DFT results

cubic K3HTe (Pm-3m), temperature: 900, bands: hse06, carriers: holes, doping: 19 | perturbation theory (r2SCAN) | ε∞ used in AMSET 3.5
monoclinic Ag2CdGeTe4 (Pc) | perturbation theory (r2SCAN) | ε∞ used in AMSET 10.3
triclinic Cu3AgP8 (P1), temperature: 600, bands: hse06, carriers: holes, doping: 19 | perturbation theory (r2SCAN) | ε∞ used in AMSET 14.0
monoclinic Na2ZnPbSn4 (Cc) | perturbation theory (r2SCAN) | ε∞ used in AMSET 25.2
hexagonal GeSiBr (P63/mmc), temperature: 300, bands: hse06, carriers: electrons, doping: 19 | perturbation theory (r2SCAN) | ε∞ used in AMSET 7.1
rhombohedral ordered PbTe0.5Se0.5 (R-3m), temperature: 900, bands: hse06, carriers: electrons, doping: 19 | perturbation theory (r2SCAN) | ε∞ used in AMSET 20.3
orthorhombic TlIn3S3 (Pnnm), temperature: 600, bands: hse06, carriers: electrons, doping: 19 | perturbation theory (r2SCAN) | ε∞ used in AMSET 8.8
orthorhombic Y3AlTe4Se2 (Cmc21), temperature: 900, bands: hse06, carriers: holes, doping: 19 | perturbation theory (r2SCAN) | ε∞ used in AMSET 8.0
tetragonal ordered Cd0.5Zn0.5As2 (P41), temperature: 900, bands: hse06, carriers: holes, doping: 19 | perturbation theory (r2SCAN) | ε∞ used in AMSET 10.8
hexagonal MoPo2 (P63/mmc), temperature: 600, bands: hse06, carriers: electrons, doping: 19 | perturbation theory (r2SCAN) | ε∞ used in AMSET 17.5
orthorhombic KTiTaO5 (Pnma), temperature: 300, bands: hse06, carriers: holes, doping: 19 | perturbation theory (r2SCAN) | ε∞ used in AMSET 3.9
Zn2AuAlTe4 (I-42m), temperature: 600, bands: hse06, carriers: holes, doping: 19 | perturbation theory (r2SCAN) | ε∞ used in AMSET 9.0